{"formula": "atomic carbon adsorbed on rhodium (111) with oxygen preadsorbed at 6.0 atoms/nm²", "case": "1.01 nm² cell", "xc": "rev-vdW-DF2", "minimum adsorbate–surface C–Rh distance [Å]": 1.88}